Computed values

We ran RPBE//r2SCAN+rVV10 on the etch step PF3(g) → F (on 2 Zn) + PF2 (on 1 O and 1 Zn) (PF3 breaking its P-F bond) on bare wurtzite ZnO(10-10) (1.34 nm² cell) (remark: not checked against measurements; the path starts from an adduct; the saddle covers only a later part of the step) and found that its barrier height above the first point on the reaction path is 0.02 eV and its barrier height relative to the separated reactants is -0.61 eV.
We ran HSE06-D3(BJ)//r2SCAN+rVV10 with a ωB97M-V cluster correction on the reaction H* + H* → H2(g) (recombinative desorption) at facing atoms of two dimer rows (Si-H and Ge-H) on H-covered Si(001)-2×1 (2.36 nm² cell) (remark: r2SCAN+rVV10 missed its lab check on barriers; the path was followed in a higher electronic state) and found that its barrier height is 2.98 eV.
We ran HSE06-D3(BJ)//r2SCAN+rVV10 on the reaction Mo(NtBu)2(NMe2)* + H2 → MoH(NtBu)2* + HNMe2 on methylated amorphous SiO2 (a model of SiOCH), with 2.8 Si-CH3 and 1.4 OH per nm², carrying the product of O-H* + Mo(NtBu)2(NMe2)2 → O-Mo(NtBu)2(NMe2)* + HNMe2 (supercell area of 1.45 nm²) (remark: not checked against measurements; one patch of a glass that a learned potential made; the reference surface relaxed to a lower form; the slab may have a lower form) and found that its activation energy from the adsorbed state is 1.33 eV, its TS energy relative to separated reactants is 1.25 eV, its reaction energy with the products still adsorbed, referenced to the separated reactants is -0.44 eV, its ΔE<sub>rxn</sub> (separated reactants → separated products) is 0.64 eV and its gaseous product desorption energy is 1.08 eV.
When the reaction N-H* + Hf(NEtMe)4 → N-Hf(NEtMe)3* + HNEtMe (Hf(NEtMe)4 = tetrakis(ethylmethylamido)hafnium) at a full inhibitor layer of acetylacetone (enol) (bound by Hacac + NH2* → C5H7O2* + NH3; 3.4 per nm²), less one molecule per cell, on amorphous Si<sub>3</sub>N<sub>4</sub>, surface groups: 4.3 NH<sub>2</sub>/nm² + 4.3 NH/nm² (supercell area of 1.16 nm²) is calculated with HSE06-D3(BJ)//r2SCAN+rVV10 (remark: not checked against measurements; crowded by its periodic images; from a constrained structure, not a true saddle; its edge-sharing tetrahedra may be unusually reactive; one patch of a glass that a learned potential made; the slab has a lower form), the activation energy from the adsorbed state is 2.70 eV.
We ran RPBE//r2SCAN+rVV10 on the reaction SiH2Cl2(g) → SiHCl2* + H* (dissociative adsorption) at two neighbouring rebonded atoms at a step's foot (bare Si and bare Si) on otherwise H-saturated Si(001)(2×1) containing rebonded SB steps (surface supercell of 4.73 nm²) (remark: r2SCAN+rVV10 missed its lab check on barriers; a barrierless path may exist) and found that its activation barrier relative to the adsorbed state is 0.00 eV, its transition state energy with respect to the isolated reactants is 0.17 eV, its activation energy of the reverse reaction is 2.15 eV and its overall energy barrier (largest rise from any state to a later one) is 0.17 eV.
When the reaction Hf(OiPr)4 → C12H27HfO4* + H* (by C-H scission; Hf(OiPr)4 = tetraisopropoxohafnium) on clean Cu(111) surface (supercell area of 1.48 nm²) is calculated with r2SCAN+rVV10 (remark: this method missed its lab check on barriers), the activation energy from the adsorbed state is 0.97 eV and the TS energy relative to separated reactants is -1.02 eV.
We ran RPBE//r2SCAN+rVV10 on the reaction GeH4(g) → GeH3* + H* (dissociative adsorption; GeH3 goes to the Ge atom and H to the Ga atom) at the two atoms of one dimer (bare Ge and bare Ga) on clean Ge(001)-2×1 (2.56 nm² cell) (remark: r2SCAN+rVV10 missed its lab check on barriers; a lower path may exist) and found that its activation barrier relative to the adsorbed state is 0.80 eV, its transition state energy with respect to the isolated reactants is 0.92 eV, its activation energy of the reverse reaction is 1.41 eV and its overall energy barrier (largest rise from any state to a later one) is 0.92 eV.
We ran r2SCAN+rVV10 on the etch step *AlI2 + *I → AlI3(g) (the Al is an adatom, and takes I from the terrace) on Al(111) + 3.6 I nm⁻² (terrace) (cell area 1.10 nm²) (remark: not checked against measurements; another form of the site takes a further ligand with no barrier) and found that its activation energy barrier is 0.01 eV, its reverse barrier from the adsorbed products is 0.33 eV and its effective barrier including desorption, defined as the largest rise from any state to a later state is 1.82 eV.